Simulation summary

When Sr2Ir5Ge4 (Fmmm) is calculated with r²SCAN, the ⟨q_Bader⟩(Sr) is 1.44 e, the ⟨q_Bader⟩(Ir) is -0.86 e and the ⟨q_Bader⟩(Ge) is 0.35 e.
When VMo15 (Cmmm) is calculated with r²SCAN, the ⟨q_Bader⟩(V) is 0.77 e and the ⟨q_Bader⟩(Mo) is -0.05 e.
When CaMo2O4 (Fd-3m, #227) is calculated with r2SCAN+U, the ⟨q_Bader⟩(Ca) is 1.59 e, the ⟨q_Bader⟩(Mo) is 1.91 e and the ⟨q_Bader⟩(O) is -1.35 e.
When LaPdZn2 (Cmcm, #63) is calculated with r²SCAN, the ⟨q_Bader⟩(La) is 1.42 e, the ⟨q_Bader⟩(Pd) is -1.04 e and the ⟨q_Bader⟩(Zn) is -0.19 e.
We ran r²SCAN on In2Ta2NbSe6 (R32, #155) and found that its ⟨q_Bader⟩(In) is 0.60 e, its ⟨q_Bader⟩(Ta) is 1.53 e, its ⟨q_Bader⟩(Nb) is 1.41 e and its ⟨q_Bader⟩(Se) is -0.94 e.
We ran r²SCAN on Ti3Pd4Sb4 (I-42m) and found that its ⟨q_Bader⟩(Ti) is 1.49 e, its ⟨q_Bader⟩(Pd) is -1.02 e and its ⟨q_Bader⟩(Sb) is -0.09 e.
When SrIn2Bi (P4/mmm, #123) is calculated with r2SCAN+rVV10, the ⟨q_Bader⟩(Sr) is 1.30 e, the ⟨q_Bader⟩(In) is -0.21 e and the ⟨q_Bader⟩(Bi) is -0.88 e.
We ran r²SCAN on Y3Mn2C6 (P63/m) and found that its ⟨q_Bader⟩(Y) is 1.82 e, its ⟨q_Bader⟩(Mn) is 0.65 e and its ⟨q_Bader⟩(C) is -1.13 e.
We ran r2SCAN+rVV10 on Ba3Sn2Bi3 (C2/m) and found that its ⟨q_Bader⟩(Ba) is 1.24 e, its ⟨q_Bader⟩(Sn) is -0.49 e and its ⟨q_Bader⟩(Bi) is -0.92 e.
We ran r²SCAN on Cs3NaCa2F9 (P-3m1, #164) and found that its ⟨q_Bader⟩(Cs) is 0.92 e, its ⟨q_Bader⟩(Na) is 0.90 e, its ⟨q_Bader⟩(Ca) is 1.66 e and its ⟨q_Bader⟩(F) is -0.77 e.
When SnTeO4 (Pnc2, #30) is calculated with r²SCAN, the ⟨q_Bader⟩(Sn) is 2.57 e, the ⟨q_Bader⟩(Te) is 2.47 e and the ⟨q_Bader⟩(O) is -1.26 e.
We ran r²SCAN on LaRhCuSn2 (P21/m, #11) and found that its ⟨q_Bader⟩(La) is 1.57 e, its ⟨q_Bader⟩(Rh) is -1.16 e, its ⟨q_Bader⟩(Cu) is -0.37 e and its ⟨q_Bader⟩(Sn) is -0.02 e.